[r²SCAN] Ta2CB in P-3m1: resistivity at 300 K = 65.9 μΩ cm
[r²SCAN] WMo2 intermetallic in P4/nmm, #129, with the lattice vectors of TaMo2: resistivity at 300 K = 7.3 μΩ cm
[PBEsol] CuAg intermetallic in Pmmn, #59: resistivity at 300 K = 2.9 μΩ cm
[PBEsol] ScW intermetallic in P4/nmm, #129: resistivity at 300 K = 19.2 μΩ cm
[PBEsol] NbW intermetallic in Pmm2, #25: resistivity at 300 K = 61.4 μΩ cm
[PBEsol] ordered TaIn0.5Al0.5 in I-4m2, #119: resistivity at 300 K = 35.4 μΩ cm
[PBEsol] Ta2NbMoC3 in R3m: resistivity at 300 K = 57.4 μΩ cm
[PBEsol] Sc2NO in R-3m, #166: resistivity at 300 K = 10.3 μΩ cm